Computed values

With r2SCAN+rVV10, we obtain for polar orthorhombic (Pca21) Hf0.5Zr0.5O2 with Al on 6.25% of the cation sites, Si on 3.12% of the cation sites and compensating vacancies on 1.56% of the O sites (stress-free, one quasi-random Zr15Hf14Al2SiO63 cell) (remark: the polar phase is strongly distorted) a mean Bader charge of Al of 2.59 e, a mean Bader charge of Hf of 2.73 e, a mean Bader charge of Zr of 2.69 e, a mean Bader charge of Si of 3.32 e and a mean Bader charge of O of -1.38 e. With DFT-r2SCAN, we obtain for B at the coincidence interface of Ru(0001) with Al-terminated α-Al2O3(0001) (solute coverage 1 atom per 0.76 nm², 3:1 coincidence cell, 30° rotation, Al₂O₃ strained -1.6% and -1.6%) (remark: not checked against measurements; an idealized interface, with no sites tried inside the Al2O3; the cell's two interfaces act on each other across the thin layer; a lower structure may exist) a segregation energy from an interstitial site in bulk Ru (negative if bound) (most stable site) of -0.37 eV. Calculations on tetragonal WSi₂ (I4/mmm, #139) (C11b-type, stress-relaxed (110)[1-11] shear, constant hydrostatic P = 4 GPa, stress and strain referenced to the unsheared crystal at P) with RPBE yield a true shear stress (at 1.4% shear strain) of 2.68 GPa, a true shear stress (at 3.5% shear strain) of 6.62 GPa, a true shear stress (at 7% shear strain) of 12.7 GPa, a true shear stress (at 10.5% shear strain) of 17.9 GPa, a true shear stress (at 14% shear strain) of 22.2 GPa and a true shear stress (at 17.5% shear strain) of 25.3 GPa. With DFT-r2SCAN, we obtain for polar orthorhombic (Pca21) ZrO₂ with Ba on 3.12% of the cation sites and compensating vacancies on 1.56% of the O sites ((001) thin film under -3% biaxial strain, one quasirandom Zr₃₁BaO₆₃ supercell) (remark: not checked against measurements) a theoretical band gap (counting any defect levels) of 4.22 eV. Calculations on the reaction Cl* + H* → HCl(g) (recombinative desorption) at two neighbouring rebonded atoms at a step's foot (Si-Cl and Ge-H) on Si(001)-(2×1) with SB steps having rebonded edges and Cl passivation away from the reaction site (4.73 nm² supercell) with RPBE//r2SCAN+rVV10 (remark: not checked against measurements) yield a reaction energy (to the separated products) of 2.31 eV, a reaction energy (to the adsorbed products, before desorption) of 2.05 eV and a desorption energy of the gaseous product of 0.26 eV. Calculations on hydroxylated β-Ga2O3(010), with 5.8 terminal OH and 5.8 bridging OH per nm², after replacing 0.7 OH per nm² by Br (1.37 nm² cell) with r2SCAN+rVV10 yield a mean Bader charge (added Br bonded to 1 Ga) of -0.59 e and a mean Br-Ga bond length (added Br bonded to 1 Ga) of 2.394 Å. Calculations on the CF₃ adsorption complex on clean Co(0001) (adsorbed as the whole molecule, 1.19 per square nanometre) with r2SCAN+rVV10 yield a deformation energy of the surface of 0.05 eV, a deformation energy of the adsorbate of 0.56 eV, an interaction energy of the deformed adsorbate and surface of -2.52 eV, a nonlocal dispersion term of the adsorption energy of -0.26 eV, a zero-point energy change on adsorption of 0.00 eV and a highest harmonic wavenumber of the adsorbate of 1052 cm-1. With DFT-HSE06, we obtain for Ge substituting for Hf in tetragonal HfSiO₄ (I4₁/amd, #141) (charge -1, spin 1/2, about C2v symmetry, nucleus: O with 1 Si at 1.60 Å and 1 Hf at 2.01 Å, 2.64 Å from the atom with the most spin, mean of 2 alike) (remark: this charge is never the stable one) an isotropic ¹⁷O hyperfine coupling a of -10.1 MHz, an axial ¹⁷O hyperfine coupling b (A∥ = a + 2b) of -4.21 MHz, a quadrupole coupling eQVzz/h of ¹⁷O of -3.46 MHz, a field-gradient asymmetry η of 0.02, a net spin on the atom (in its Voronoi cell) of 0.029 electrons and a net s spin on the atom (in its PAW sphere) of 0.001 electrons. With DFT-PBEsol, we obtain for Ti self-diffusion along the (10-12)[1-210] symmetric tilt grain boundary in hcp Ti (remark: the same calculation in r2SCAN missed its lab check; not relaxed in its magnetic state) a migration barrier of the Ti vacancy (along [1-210]) of 0.45 eV and a migration barrier of the Ti vacancy (along [10-1-1]) of 0.59 eV. Calculations on N,N-dimethylaniline adsorbed on clean (110) facet of W (A = 1.13 nm², P = 10 Pa) with transition-state theory on rev-vdW-DF2//r2SCAN+rVV10 (remark: this method missed its lab check on desorption) yield a log10 of the equilibrium fractional coverage by the intact molecule, ignoring reactions (250 °C) of 0.0. With DFT-r2SCAN, we obtain for Al substituting for Si at the (110) twin boundary in MnP-type NiSi (most stable site, one solute atom per 0.68 nm²) a shortest Al-Ni distance from the solute of 2.39 Å, a shortest Al-Si distance from the solute of 2.52 Å, a Bader charge of the Al solute of 2.01 e and a Voronoi volume of the Al solute of 12.4 Å³. Calculations on a surface Ga atom (bonded to 4 O, and to O of the adsorbate; 2.2 Å below the adsorbate-free surface's top heavy atom) beside intact adsorbed RuO4 on clean a-InGaZnO₄ slab (surface concentration Γ = 0.86 nm⁻²) with PBEsol ΔSCF on r2SCAN+rVV10 geometries (remark: its lab check passed, but had no case like this; one small patch, and a learned potential made the glass) yield a core-level Ga 2p3/2 binding-energy shift (relative to the substrate's own line) of 0.56 eV.